First-principles data

With DFT-PBEsol, we obtain for ordered Cd0.5Mg0.5S [Cm] a mean distance from the Mg site to its 4 nearest neighbours of 2.446 Å.

With DFT-PBE, we obtain for Mg5MnSe2Te4 [Cm] a mean distance from the Mg site to its 4 nearest neighbours of 2.752 Å.

With DFT-PBE, we obtain for Mg2SnSiN4 [Pc] a mean distance from the Mg site to its 4 nearest neighbours of 2.120 Å.

With DFT-PBEsol, we obtain for ordered Cd0.25Mg0.75O [Cm] a mean distance from the Mg site to its 4 nearest neighbours of 1.989 Å.